Q: What does transition-state theory on r2SCAN+rVV10 give for a single Ta atom adsorbed on Al(100) (remark: this method missed its lab check on barriers; a lower site may have been missed; the adatom is metastable, as it's lower once it enters or rearranges the surface; the prefactor is assumed, and may be tenfold off)?
A: The rate constant k_ex(25 °C) per path for exchange with a surface atom is 1.8e+10 s⁻¹, the rate constant k_ex(100 °C) per path for exchange with a surface atom is 7.3e+10 s⁻¹ and the rate constant k_ex(250 °C) per path for exchange with a surface atom is 3.9e+11 s⁻¹.

Q: What does transition-state theory on RPBE with r2SCAN+rVV10's prefactor give for a single W atom adsorbed on Au(111) (remark: the same calculation in r2SCAN+rVV10 missed its lab check on barriers; the adatom is metastable, as it's lower once it enters or rearranges the surface; the prefactor is assumed, and may be tenfold off; only a scale, as the barrier is under 3 kT)?
A: The rate constant k_ex(25 °C) per path for exchange with a surface atom is 1.6e+11 s⁻¹, the rate constant k_ex(100 °C) per path for exchange with a surface atom is 2.7e+11 s⁻¹, the rate constant k_ex(250 °C) per path for exchange with a surface atom is 4.6e+11 s⁻¹ and the rate constant k_ex(400 °C) per path for exchange with a surface atom is 6.3e+11 s⁻¹.